Computed values

- a-In-Ga-O (cation ratio In:Ga = 2:1), In atom (with a share of the trapped electrons; neighbours O at 2.09, 2.13, 2.24 and 2.31 Å; nearest metal Ga at 2.95 Å; 2.21 Å from the defect) at an O vacancy holding one H (charge -1; as H on metal; the missing O was bonded to 4 In; nearest metals In at 2.1 Å, In at 2.2 Å, In at 2.3 Å, In at 2.4 Å and Ga at 2.7 Å): HSE06 ΔSCF on r2SCAN geometries (remark: not checked against measurements; a learned potential made the glass; it may ionize in a larger cell; metals trap two of the electrons, and in HSE06 such forms are almost never as stable as charge +1; without the cell's charged background, about 0.2 eV higher per unit of positive charge) In 3d binding energy relative to the average for indium in the defect-free film -0.82 eV
- a-In-Zn-O (cation ratio In:Zn = 1:2), In atom (with a share of the trapped electrons; neighbours O at 2.09, 2.11 and 2.13 Å; nearest metal Zn at 2.74 Å; 1.59 Å from the defect) at an O vacancy (charge 0; the missing O was bonded to 2 In and 1 Zn; nearest metals In at 1.6 Å, Zn at 1.6 Å, In at 2.1 Å, Zn at 2.9 Å and Zn at 3.2 Å): r2SCAN ΔSCF (remark: not checked against measurements; a learned potential made the glass) In 3d binding energy relative to the average for indium in the defect-free film 0.05 eV
- a-In-Ga-O (cation ratio In:Ga = 1:5), metal with a share of the trapped electrons at interstitial H (charge -1; with two electrons trapped on metals): HSE06 ΔSCF on r2SCAN geometries (remark: not checked against measurements; a learned potential made the glass; without the cell's charged background, about 0.2 eV higher per unit of positive charge; some sites may ionize in a larger cell; most sites include a lasting rearrangement of the glass; most sites are probably less stable than at charge +1) average In 3d chemical shift at 23 indium sites from the mean indium binding energy in the defect-free film -0.49 eV, lowest In 3d binding energy shift among 23 In sites with respect to the In average in the defect-free film -0.99 eV, shift in In 3d core-electron binding energy (ΔCEBE) from the In average of the film without defects, maximum of 23 indium sites -0.10 eV, In 3d BE shift vs. the defect-free film's In mean (average of the 3 sites with 3 O as bonded neighbors) -0.50 eV, In 3d BE shift vs. the defect-free film's In mean (average of the 16 sites with 4 O as bonded neighbors) -0.52 eV, In 3d BE shift vs. the defect-free film's In mean (average of the 4 sites with 5 O as bonded neighbors) -0.38 eV
- a-Al2O3/bixbyite In2O3(001), In atom (bonded to 5 O at 2.06 to 2.22 Å and 1 Cl at 2.45 Å; bonded to the added Cl; 4.0 Å into the bixbyite In2O3 from the interface) at an O vacancy with added Cl (charge +1; 2.5 Å into the bixbyite In2O3 from the interface) in a stack: HSE06 ΔSCF (remark: atoms' shifts narrowly missed their lab check; one small model of the interface; includes a wider rearrangement of the stack) core-level In 3d binding-energy shift (relative to the mean line inside the bixbyite In2O3 without the defect) 0.56 eV